First-principles data

HISS predicts that an O vacancy with added OH near the interface of SiO2 on Si(001) (model 2) (0.8 Å deep in Si, measured from interface 1) (remark: one site in one model; one charge is only metastable; a lower structure may be missing; the same calculation in HSE06 missed its lab check) has a transition level above valence band of Si (+1/0) of 1.58 eV and a transition level above valence band of Si (+1/-1) of 1.42 eV.